Simulation summary

Crystal	Case	Functional	Remark	Re-projected weight of the conduction-band edge [%]	E_c(minority spin) − E_c(majority spin) [eV]
Re_Hf-doped HfS2 (P-3m1) at 11.1% site fraction, 1.7×10²¹ Re/cm³	layered bulk, neutral dopants in a periodic supercell, undoped r2SCAN+rVV10 lattice parameters, without SOC	LAK on r2SCAN+rVV10 geometries	not checked against measurements	17	-0.334